Computed values

1. AlLiO<sub>6</sub>Si<sub>2</sub> (C2/c): r²SCAN + spin-orbit coupling magnitude of the valence-band spin splitting 0.00 meV, k-linear spin-splitting coefficient of the valence band 0.00 eV Å, conduction-band spin splitting Δ<sub>c</sub> 0.00 meV, linear spin-splitting coefficient of the conduction band 0.00 eV Å